Simulation summary

| Formula | System | Theory | Remark | Result |
|---|---|---|---|---|
| glassy CaMgSi2O6 | reaction Mg-O + NH3 → Mg-NH2 + H-O of one molecule with one Mg-O bond, at one 2.01 Å bond picked for a low transition state, with the attacked Mg bonded to 4 O, and the leaving O to 1 Si, 2 Mg and 1 Ca at angles of 87°, 113° and 126° to the bond | transition-state theory on r²SCAN+rVV10 | not checked against measurements; a learned potential made the glass; other bonds change too; may be several orders of magnitude too high; the search is unsure in glasses with a metal; rough, as the saddle's unstable mode wasn't resolved; no tunnelling or back reaction | log₁₀ k (k in s⁻¹, from the reactant complex, 25 °C) -10.0; log10(r/s⁻¹) for the per-bond rate r at 25 °C and an equilibrium gas pressure of 1 bar -10.7 |
| F migration toward the Si-terminated (111) face of NiSi2 from below | 5.9 fluorine adatoms per square nanometer (3 per cell), all left on the surface but the most weakly bound, which reaches its best buried site no deeper than 2.58 Å from its best site 2.58 to 5.16 Å down | RPBE + harmonic transition-state theory on rescaled rev-vdW-DF2 geometries and vibrations | not checked against measurements; a whole plane shifted sideways, so it may depend on the slab's size | rate constant at 200 °C expressed as log₁₀(k/s⁻¹) 5.8; rate constant at 300 °C expressed as log₁₀(k/s⁻¹) 6.9; rate constant at 400 °C expressed as log₁₀(k/s⁻¹) 7.7 |
| amorphous HfAl2O5 | reaction Hf-O + NH3 → Hf-NH2 + H-O of one molecule with one Hf-O bond, at one 2.12 Å bond picked as typical, with the attacked Hf bonded to 6 O, and the leaving O to 2 Al and 1 Hf at angles of 117° and 132° to the bond | transition-state theory on r²SCAN+rVV10 | not checked against measurements; a learned potential made the glass; other bonds change too; the search is unsure in glasses with a metal; includes the molecule's move from another atom, where it may react more easily; the attacked bond doesn't fully break; no tunnelling or back reaction | log₁₀ k (k in s⁻¹, from the reactant complex, 400 °C) -1.9; log₁₀ k (k in s⁻¹, from the reactant complex, 900 °C) 4.6 |
| P migration toward the Si-terminated (011) face of IrSi from below | b<a<c, 1.3 P/nm², from the preferred site 2.15–4.3 Å below the surface up to the preferred site no deeper than 2.15 Å | r²SCAN+rVV10 + harmonic transition-state theory on rescaled rev-vdW-DF2 geometries and vibrations | not checked against measurements; a whole plane shifted sideways, so it may depend on the slab's size; the saddle leads to a state with a displaced host atom | rate constant at 200 °C expressed as log₁₀(k/s⁻¹) 3.3; rate constant at 300 °C expressed as log₁₀(k/s⁻¹) 5.0; rate constant at 400 °C expressed as log₁₀(k/s⁻¹) 6.2 |